[r²SCAN] Rh3Bi2Se2 (C2/m), (001) surface, ending in 2 Se over RhBi: tensile surface stress averaged over directions = 0.8 N/m
[r²SCAN] InF₂ (C2/c), (111̄) slab, a half-occupied layer of In termination above F: tensile surface stress averaged over directions = 0.6 N/m
[r²SCAN] MnP-type tungsten phosphide (Pnma), (100) slab, P termination above W: tensile surface stress averaged over directions = 0.9 N/m
[r²SCAN] YSc₂Mg₆ (P6/mmm), (0001) slab, a half-occupied layer of YSc₂ termination above 6 Mg: tensile surface stress averaged over directions = 0.2 N/m